Computed values

gaseous SiFBrI, name: bromofluoroiodosilyl radical by CCSD(T)//ωB97X-D3(BJ) => adiabatic ionization energy (AIE) 7.68 eV
gaseous BHI2, name: diiodoborane by PBE0-D3(BJ)//ωB97X-D3(BJ) (remark: not checked against measurements) => IE_ad (rearranged cation structure) 9.30 eV, vertical electron affinity 0.77 eV, adiabatic electron affinity EA_ad 1.08 eV, anion vertical detachment energy 1.78 eV
gaseous BMe2(NEt2), name: (diethylamino)dimethylborane by ωB97M-V//ωB97X-D3(BJ) (remark: not checked against measurements) => adiabatic ionization energy (AIE) 8.23 eV
gaseous GaH2(OMe2), name: (dimethyl ether)dihydridogallium by ωB97M-V//ωB97X-D3(BJ) (remark: not checked against measurements) => adiabatic ionization energy (AIE) 5.43 eV
gaseous WClBr2, name: dibromochlorotungsten by B2GP-PLYP-D3(BJ)//ωB97X-D3(BJ) (remark: not checked against measurements; a ground state's spin is unsure) => adiabatic ionization energy (AIE) 7.91 eV
gaseous COBr, name: bromooxocarbon by B2GP-PLYP-D3(BJ)//ωB97X-D3(BJ) => adiabatic ionization energy (AIE) 8.28 eV
gaseous ZrCl2Br, name: bromodichlorozirconium by CCSD(T)//ωB97X-D3(BJ) (remark: not checked against measurements) => adiabatic ionization energy (AIE) 7.82 eV, vertical electron affinity 1.40 eV
gaseous N2, name: nitrogen by r²SCAN-D4//ωB97X-D3(BJ) => adiabatic ionization energy (AIE) 15.56 eV
gaseous BF2(NH2), name: aminodifluoroborane by PBE0-D3(BJ)//ωB97X-D3(BJ) (remark: not checked against measurements) => adiabatic ionization energy (AIE) 10.85 eV
gaseous BCl(NH2)2, name: diaminochloroborane by CCSD(T)//ωB97X-D3(BJ) (remark: not checked against measurements) => adiabatic ionization energy (AIE) 9.69 eV
gaseous (CH3)3CCO by ωB97M-V//ωB97X-D3(BJ) (remark: not checked against measurements) => adiabatic ionization energy (AIE) 6.41 eV
gaseous CF3CF2CHF2, name: 1,1,1,2,2,3,3-heptafluoropropane by r²SCAN-D4//ωB97X-D3(BJ) => adiabatic ionization energy (AIE) 11.30 eV
gaseous Ta(NEtMe)2, name: bis(ethylmethylamido)tantalum by PBE0-D3(BJ)//ωB97X-D3(BJ) (remark: not checked against measurements; a ground state's spin is unsure) => IE_ad (rearranged cation structure) 5.33 eV, adiabatic electron affinity EA_ad 0.09 eV, anion vertical detachment energy 0.27 eV
gaseous SiOBr, name: bromooxosilicon by PBE0-D3(BJ)//ωB97X-D3(BJ) => adiabatic ionization energy (AIE) 9.18 eV
gaseous IrO2Cl, name: chlorodioxoiridium by PBE0-D3(BJ)//ωB97X-D3(BJ) (remark: not checked against measurements) => adiabatic ionization energy (AIE) 10.33 eV, vertical electron affinity 2.25 eV, adiabatic electron affinity EA_ad 2.67 eV, anion vertical detachment energy 2.97 eV
gaseous PH2Cl, name: chlorophosphine by B2GP-PLYP-D3(BJ)//ωB97X-D3(BJ) (remark: not checked against measurements) => adiabatic ionization energy (AIE) 9.55 eV, adiabatic electron affinity EA_ad 0.65 eV, anion vertical detachment energy 2.42 eV